| Compound | System | Functional | Remark | Thermochemical threshold at 0 K [eV] |
|---|---|---|---|---|
| gas-phase negative ion formation via e⁻ + CF$_{3}$O → COF$_{2}$⁻ + F | parent molecule: trifluoromethoxy radical | PBE0-D3(BJ)//ωB97X-D3(BJ) | not checked against measurements | 1.05 |
| reaction BCl$_{2}$(AsH$_{3}$)(g) + e⁻ → BCl$_{2}$⁻(g) + AsH$_{3}$⁺(g) + e⁻ | - | PBE0-D3(BJ)//ωB97X-D3(BJ) | not checked against measurements | 9.09 |
| the gas-phase dissociative ionization e⁻ + Ti(OtBu)3 → Ti(OtBu)2 + OtBu⁺ (rearranged) + 2 e⁻ | - | B2GP-PLYP-D3(BJ)//ωB97X-D3(BJ) | not checked against measurements | 10.65 |
| gas-phase dissociative ionization e⁻ + SiPhF3 → SiF3⁺ + Ph + 2 e⁻ | - | r2SCAN-D4//ωB97X-D3(BJ) | not checked against measurements | 13.60 |
| dissociation of an isolated CHClI$_{2}$ molecule into CHClI and I⁻ upon capture of a free electron | - | r2SCAN-D4//ωB97X-D3(BJ) | not checked against measurements | -1.31 |
| gas-phase negative ion formation via e⁻ + Nb(O)H$_{2}$ → Nb(O)H⁻ + H | - | ωB97M-V//ωB97X-D3(BJ) | not checked against measurements; a ground state's spin is unsure | 1.84 |
| the gas-phase dissociative electron attachment e⁻ + Ni(CO)3(NH3) → Ni(CO)3⁻ + NH3 | - | B2GP-PLYP-D3(BJ)//ωB97X-D3(BJ) | not checked against measurements; spin-contaminated | 0.16 |
| the gas-phase ion-pair formation e⁻ + SiF3(OH) → SiF2(OH)⁺ + F⁻ + e⁻ | - | r2SCAN-D4//ωB97X-D3(BJ) | not checked against measurements | 11.92 |